DFT (r2SCAN) gives Ti6NbNi5 [Cmmm, no. 65] a volume of 13.9 Å³/atom.
r2SCAN+rVV10 predicts that AgCu2SnTe4 [I-42m, no. 121] has a volume of 28.7 Å³/atom.
DFT (r2SCAN) predicts that CePt4B [P6/mmm, no. 191] has a volume of 16.5 Å³/atom.
DFT (r2SCAN) predicts that SrSi23 [Pm-3n] has a volume of 22.2 Å³/atom.